Simulation summary

| formula | symmetry | system | method | remark | quadrupole coupling eQVzz/h of ⁶⁹Ga [MHz] | field-gradient asymmetry η | net spin on the atom (in its Voronoi cell) [electrons] | net s spin on the atom (in its PAW sphere) [electrons] | net p spin on the atom (in its PAW sphere) [electrons] | net d spin on the atom (in its PAW sphere) [electrons] |
|---|---|---|---|---|---|---|---|---|---|---|
| wurtzite GaN | P63mc | Pt on Ga's site, charge +1, spin 1, about Cs symmetry, nucleus: Ga with 4 N at 1.93 to 1.96 Å, 3.22 Å from the atom with the most spin | HSE | the ground state is unsure | 9.81 | 0.81 | 0.001 | -0.002 | -0.003 | 0.004 |